## tetragonal CuNNiSr2 (P4/mmm)
r2SCAN results
per-atom electron population of the occupied Ni(3d) states: 8.7
band center ε_3d − E_F of occupied Ni states: -2.26 eV
per-atom electron population of the occupied Cu(3d) states: 9.9
band center ε_3d − E_F of occupied Cu states: -2.84 eV
per-atom electron population of the occupied N(2p) states: 4.6
band center ε_2p − E_F of occupied N states: -3.95 eV

## tetragonal IrSn3Y (I4mm)
r2SCAN results
per-atom electron population of the occupied Y(4d) states: 2.0
band center ε_4d − E_F of occupied Y states: -2.55 eV
per-atom electron population of the occupied Ir(5d) states: 8.2
band center ε_5d − E_F of occupied Ir states: -3.24 eV
per-atom electron population of the occupied Sn(5s) states: 1.4
band center ε_5s − E_F of occupied Sn states: -7.87 eV

## cubic CoN6O12Tl3 (Fm-3)
r2SCAN+U results
per-atom electron population of the occupied Tl(6s) states: 1.9
band center ε_6s − E_VBM of occupied Tl states: -3.55 eV
per-atom electron population of the occupied Tl(6p) states: 0.5
band center ε_6p − E_VBM of occupied Tl states: -4.87 eV
per-atom electron population of the occupied Co(3d) states: 7.5
band center ε_3d − E_VBM of occupied Co states: -2.84 eV

## monoclinic C9H14N4O3 (Pc)
r2SCAN+rVV10 results
per-atom electron population of the occupied N(2p) states: 3.2
band center ε_2p − E_VBM of occupied N states: -4.81 eV

## Ba3In2NpO9 (P-3m1)
r2SCAN+U results
per-atom electron population of the occupied Ba(5p) states: 5.9
band center ε_5p − E_VBM of occupied Ba states: -11.04 eV
per-atom electron population of the occupied In(5s) states: 0.6
band center ε_5s − E_VBM of occupied In states: -5.07 eV
per-atom electron population of the occupied In(5p) states: 0.8
band center ε_5p − E_VBM of occupied In states: -3.19 eV

## monoclinic Fe2NbPd6 (C2/m)
r2SCAN results
per-atom electron population of the occupied Nb(4d) states: 4.1
band center ε_4d − E_F of occupied Nb states: -2.94 eV
per-atom electron population of the occupied Fe(3d) states: 6.4
band center ε_3d − E_F of occupied Fe states: -3.46 eV
per-atom electron population of the occupied Pd(4d) states: 9.3
band center ε_4d − E_F of occupied Pd states: -3.26 eV

## monoclinic CuKP2Se5 (P21/c)
r2SCAN+rVV10 results
per-atom electron population of the occupied K(3p) states: 6.0
band center ε_3p − E_VBM of occupied K states: -13.67 eV
per-atom electron population of the occupied Cu(3d) states: 9.8
band center ε_3d − E_VBM of occupied Cu states: -1.51 eV
per-atom electron population of the occupied P(3p) states: 3.0
per-atom electron population of the occupied Se(4p) states: 4.5

## Sr3FeN3 (P63/m)
r2SCAN results
per-atom electron population of the occupied Fe(3d) states: 6.2
band center ε_3d − E_F of occupied Fe states: -4.03 eV
per-atom electron population of the occupied N(2p) states: 4.5
band center ε_2p − E_F of occupied N states: -3.65 eV

## monoclinic F2GeI2O6 (P21)
r2SCAN+rVV10 results
per-atom electron population of the occupied O(2p) states: 4.9
band center ε_2p − E_VBM of occupied O states: -2.13 eV
per-atom electron population of the occupied F(2p) states: 5.6
band center ε_2p − E_VBM of occupied F states: -3.08 eV

## La8Ir3AsTe4 (R-3m)
r2SCAN+rVV10 results
per-atom electron population of the occupied As(4s) states: 1.5
band center ε_4s − E_F of occupied As states: -10.46 eV
per-atom electron population of the occupied As(4p) states: 3.8
band center ε_4p − E_F of occupied As states: -2.47 eV
per-atom electron population of the occupied Te(5s) states: 1.6
band center ε_5s − E_F of occupied Te states: -11.48 eV

## rhombohedral Ag2AuCa4Zn (R-3m)
r2SCAN results
per-atom electron population of the occupied Ag(4d) states: 9.9
band center ε_4d − E_F of occupied Ag states: -5.01 eV
per-atom electron population of the occupied Au(5d) states: 9.8
band center ε_5d − E_F of occupied Au states: -4.65 eV
per-atom electron population of the occupied Zn(3d) states: 10
band center ε_3d − E_F of occupied Zn states: -7.23 eV

## monoclinic Mg5Sn6Y (C2/m)
r2SCAN results
per-atom electron population of the occupied Y(4d) states: 2.3
band center ε_4d − E_F of occupied Y states: -2.35 eV
per-atom electron population of the occupied Sn(5s) states: 1.7
band center ε_5s − E_F of occupied Sn states: -7.26 eV
per-atom electron population of the occupied Sn(5p) states: 3.2
band center ε_5p − E_F of occupied Sn states: -2.72 eV

## trigonal H6MgMnRb2 (P-3m1)
r2SCAN results
per-atom electron population of the occupied Rb(4p) states: 6.0
band center ε_4p − E_VBM of occupied Rb states: -12.44 eV
per-atom electron population of the occupied Mn(3d) states: 6.1
band center ε_3d − E_VBM of occupied Mn states: -1.53 eV
per-atom electron population of the occupied H(1s) states: 1.4
band center ε_1s − E_VBM of occupied H states: -4.17 eV

## BaSn4 (Cmcm)
r2SCAN results
per-atom electron population of the occupied Ba(5p) states: 6.0
band center ε_5p − E_F of occupied Ba states: -13.69 eV
per-atom electron population of the occupied Sn(5s) states: 1.6
band center ε_5s − E_F of occupied Sn states: -6.84 eV
per-atom electron population of the occupied Sn(5p) states: 2.7
band center ε_5p − E_F of occupied Sn states: -2.57 eV

## Mg4Rh7Sb6 (Im-3m)
r2SCAN results
per-atom electron population of the occupied Rh(4d) states: 8.6
band center ε_4d − E_F of occupied Rh states: -2.76 eV
per-atom electron population of the occupied Sb(5s) states: 1.6
band center ε_5s − E_F of occupied Sb states: -10.46 eV
per-atom electron population of the occupied Sb(5p) states: 3.6
band center ε_5p − E_F of occupied Sb states: -4.25 eV

## rhombohedral AgNi2PdSc4 (R-3m)
r2SCAN results
per-atom electron population of the occupied Sc(3d) states: 1.9
band center ε_3d − E_F of occupied Sc states: -2.10 eV
per-atom electron population of the occupied Ni(3d) states: 8.9
band center ε_3d − E_F of occupied Ni states: -1.91 eV
per-atom electron population of the occupied Pd(4d) states: 9.3
band center ε_4d − E_F of occupied Pd states: -3.97 eV

## monoclinic K5CmMo4O16 (P2/m)
r2SCAN results
per-atom electron population of the occupied Mo(4d) states: 3.4
band center ε_4d − E_VBM of occupied Mo states: -4.02 eV
per-atom electron population of the occupied O(2p) states: 4.8
band center ε_2p − E_VBM of occupied O states: -2.33 eV

## monoclinic K4PbSe6Si2 (C2)
r2SCAN+rVV10 results
per-atom electron population of the occupied Se(4p) states: 4.8
band center ε_4p − E_VBM of occupied Se states: -1.81 eV

## monoclinic C10H10N4O4S2 (P21/c)
r2SCAN+rVV10 results
per-atom electron population of the occupied C(2p) states: 2.5
band center ε_2p − E_VBM of occupied C states: -5.88 eV
per-atom electron population of the occupied H(1s) states: 0.6
band center ε_1s − E_VBM of occupied H states: -7.84 eV
per-atom electron population of the occupied O(2p) states: 4.7
band center ε_2p − E_VBM of occupied O states: -3.35 eV

## tetragonal AuBi2La (I4/mmm)
r2SCAN+rVV10 results
per-atom electron population of the occupied La(5d) states: 2.2
per-atom electron population of the occupied La(4f) states: 0.2
band center ε_4f − E_F of occupied La states: -1.41 eV
per-atom electron population of the occupied Au(5d) states: 9.7
band center ε_5d − E_F of occupied Au states: -4.59 eV
per-atom electron population of the occupied Bi(6s) states: 1.7

## tetragonal Bi2Cu2O4S2Zr (I4/mmm)
r2SCAN results
per-atom electron population of the occupied Bi(6s) states: 1.8
band center ε_6s − E_VBM of occupied Bi states: -10.11 eV
per-atom electron population of the occupied Bi(6p) states: 1.4
band center ε_6p − E_VBM of occupied Bi states: -5.44 eV
per-atom electron population of the occupied Cu(3d) states: 9.8
band center ε_3d − E_VBM of occupied Cu states: -2.15 eV

## rhombohedral Cl8Mg3Na2 (R-3m)
r2SCAN results
per-atom electron population of the occupied Cl(3p) states: 5.8
band center ε_3p − E_VBM of occupied Cl states: -1.30 eV

## PtGaSi (F-43m)
r2SCAN results
per-atom electron population of the occupied Si(3p) states: 2.6
band center ε_3p − E_F of occupied Si states: -4.14 eV

## LiTl2CmCl6 (P-1)
r2SCAN+rVV10 results
per-atom electron population of the occupied Tl(6s) states: 2.0
band center ε_6s − E_VBM of occupied Tl states: -2.77 eV
per-atom electron population of the occupied Tl(6p) states: 0.6
Cm 6d electron count per atom (filled states): 1.7
Cm 5f electron count per atom (filled states): 7.1
centroid of the occupied Cm 5f PDOS (VBM set to zero): -1.15 eV